- clean p(2×2)-reconstructed Si(100) surface with asymmetric (buckled) dimers after uptake of 1.7 Cl atoms/nm², 1.18 nm² cell: r2SCAN+rVV10 (remark: from a provisional projection) pre-modification mean ICOHP of the Si-Si back bonds that survive, at surface Si that becomes bonded to 1 added Cl -5.59 eV, bond-averaged ICOHP for intact back bonds from surface Si with 1 added Cl to neighboring Si, after modification -5.28 eV